DFT results

[HSE06+D3] monoclinic C6H4BrNO [P2_1/c, #14], at 4 GPa: d_max from N to its first coordination shell = 1.336 Å, change in cell volume = -19.40 %